- gaseous BBr3(NH3): PBE0-D3(BJ) coordination bond length B-Br, central atom to ligand 1.992 Å, coordination bond length B-N, central atom to ligand 1.600 Å, central B atomic charge from intrinsic atomic orbitals 0.01 e, Bader charge of the central B atom 1.67 e
- transition state for the insertion reaction BBr₃ + SiCl₂ → BBr₂SiBrCl₂ in the gas phase, reaction path with spin multiplicity 1: ωB97X-D3(BJ) d(B–Br) of the breaking bond 1.93 Å, MBO(B–Br) for the breaking bond 1.24, distance between the B and Si atoms of the bond being made 2.81 Å, MBO of the forming B–Si bond 0.18, distance between the Si and Br atoms of the bond being made 3.04 Å, MBO of the forming Si–Br bond 0.18
- BBr₃ + AlCl₃ → BBr₂Cl + AlBrCl₂ TS (ligand exchange, gas phase), spin multiplicity 1, reaction step 2/2: ωB97X-D3(BJ) r(B–Br) of the scissile bond 2.67 Å, Mayer bond order of the B–Br bond broken in the reaction 0.30, r(Al–Cl) of the scissile bond 2.38 Å, Mayer bond order of the Al–Cl bond broken in the reaction 0.53, B–Cl distance (bond formed in the reaction) 1.85 Å, boron-chlorine bond order from Mayer analysis for the bond that the reaction forms 0.98
- BBr₃ + SiH₃N(CH₃)₂ → BBr₂N(CH₃)₂ + SiH₃Br TS (ligand exchange, gas phase), reaction path with spin multiplicity 1: ωB97X-D3(BJ) d(B–Br) of the breaking bond 2.28 Å, MBO(B–Br) for the breaking bond 0.58, d(Si–N) of the breaking bond 2.22 Å, MBO(Si–N) for the breaking bond 0.42, distance between the B and N atoms of the bond being made 1.51 Å, MBO of the forming B–N bond 1.01
- gaseous BBrI2⁻, doublet, anion of: bromodiiodoborane: ωB97X-D3(BJ) distance between B and Br 1.988 Å, distance from the boron centre to a ligand iodine atom 2.206 Å, angle Br-B-I 113 degrees, bond angle ∠(I–B–I) 113 degrees
- an intermediate of the gas-phase ligand exchange MoO2Br2 + BCl3 → MoO2BrCl + BBrCl2, singlet, with both the old and the new bonds: ωB97X-D3(BJ) B–Br distance (bond formed in the reaction) 2.15 Å, boron-bromine bond order from Mayer analysis for the bond that the reaction forms 0.72
- gaseous BBr3(NCMe), NCMe: acetonitrile: PBE0-D3(BJ) coordination bond length B-Br, central atom to ligand 1.991 Å, coordination bond length B-N, central atom to ligand 1.543 Å, central B atomic charge from intrinsic atomic orbitals -0.01 e, Bader charge of the central B atom 1.67 e
- the gas-phase protolysis BBr3 + HI → BBr2I + HBr: ωB97X-D3(BJ) B–Br bond distance (reacting bond, first reactant) 1.89 Å, Mayer bond order of the first reactant's reacting boron–bromine bond 1.38, Hirshfeld partial charge on the B atom of the first reactant 0.09 e, d(H–I) of the reacting bond in the second reactant 1.61 Å, MBO of the reacting H–I bond in reactant 2 0.99
- the transition state of the gas-phase ligand exchange BBr3 + SiH2Cl2 → BBr2Cl + SiH2BrCl, singlet path: ωB97X-D3(BJ) d(B–Br) of the breaking bond 2.06 Å, MBO(B–Br) for the breaking bond 0.91, d(Si–Cl) of the breaking bond 2.32 Å, MBO(Si–Cl) for the breaking bond 0.67, distance between the B and Cl atoms of the bond being made 1.94 Å, MBO of the forming B–Cl bond 0.82
- gaseous BBr3(NCMe)⁻, doublet, anion of: (acetonitrile)tribromoboron: ωB97X-D3(BJ) distance from the boron centre to a ligand bromine atom 2.036 Å, distance between B and N 1.488 Å, minimum Br-B-Br angle 108 degrees, largest Br–B–Br bond angle 109 degrees, minimum bond angle θ(Br–B–N) 109 degrees, largest angle subtended at B by Br and N 114 degrees
- gaseous BBrI⁺, singlet, cation of: bromoiodoboron: ωB97X-D3(BJ) distance between B and Br 1.764 Å, distance between B and I 1.959 Å, angle Br-B-I 180 degrees
- BBr₃ + BH₃ → BHBr₂ + BH₂Br TS (ligand exchange, gas phase), spin multiplicity 1, reaction step 1/2: ωB97X-D3(BJ) r(B–Br) of the scissile bond 1.93 Å, Mayer bond order of the B–Br bond broken in the reaction 1.18, r(B–H) of the scissile bond 1.21 Å, Mayer bond order of the B–H bond broken in the reaction 0.88, B–H distance (bond formed in the reaction) 2.14 Å, boron-hydrogen bond order from Mayer analysis for the bond that the reaction forms 0.08